[GW (G0W0 from PBEsol)] HgSO4 in F-43m: calculated smallest direct gap = 4.779 eV
[EAM (force field)] 4H-copper in P6_3/mmc, under uniaxial strain of +0.5% in the [11-20] direction: lowest optical phonon at the zone centre (negative if imaginary) = 75.08 cm⁻¹
[rVV10] Ga2Al4N3Sb3 in P3m1: density of states within about 0.4 eV of the Fermi level = 0.311 states/eV per atom
[SevenNet-l3i5 (machine-learned potential)] Sr2TiMnO6 in P4/mmm, -1.6% biaxial strain in the (001) plane (remark: not the ground state): volume = 11.7 Å³/atom